First-principles data

hexagonal SrCu2Sn intermetallic in P63/mmc, no. 194, (11-20) surface plane, 8.8 Å thin film by HSE → work function 3.60 eV
tetragonal Ni3Sn intermetallic in I4/mmm, no. 139, (100) surface plane, 3.8 Å thin film by DFT-LDA → work function 4.77 eV